low quartz (silicon(IV) oxide), complex of H in an interstitial position and a native O interstitial, charge 0, spin 1/2, about C1 symmetry, nucleus: Si with 5 O at 1.63 to 1.95 Å, 1.95 Å from the atom with the most spin by r2SCAN on HSE06 geometries (remark: the isotropic part lacks core polarization) => A_iso(²⁹Si) 21.1 MHz, A_dip(²⁹Si) (A∥ = A_iso + 2A_dip) -0.71 MHz
indium gallium zinc oxide (InGaZnO₄) (P2/m, monoclinic), N-on-O substitution, ordered cations, ground-state configuration in each charge state by DFT-HSE06 (remark: not checked against measurements) => lowest diagonal component of the elastic dipole tensor in its principal axes, for charge state -1 and a Fermi level at the valence band edge (positive if it swells the crystal) -0.3 eV, middle eigenvalue of the elastic dipole tensor, charge state -1, E_F at the valence band maximum (positive for lattice expansion) 2.9 eV, P_1 in the -1 charge state for E_F = E_v (elastic dipole principal values ordered P_1 ≥ P_2 ≥ P_3, positive for dilatation of the crystal) 3.5 eV